Computed values

formula & symmetry & method & formation energy [eV/atom] \\
\hline
KNd$_{2}$NbO$_{6}$ & C2/m & r2SCAN & -3.2 \\
CuSc$_{2}$Se$_{4}$ & Fd$\bar{3}$m & r2SCAN+rVV10 & -1.4 \\
CuGa$_{2}$AsTe$_{2}$ & I$\bar{4}$m2 & r2SCAN & -0.4 \\
InGa$_{3}$Se$_{4}$ & P6$_{3}$mc & r2SCAN & -0.7 \\
Al$_{2}$MoO$_{6}$ & P4$_{2}$/mnm & r2SCAN+U & -2.7 \\
CsLi$_{2}$BS$_{3}$ & Pnma & r2SCAN+rVV10 & -1.3 \\
MgAlSn & I4/mmm & r2SCAN & 0.0 \\
Li$_{3}$CaGa$_{2}$ & C2/m & PBEsol & -0.3 \\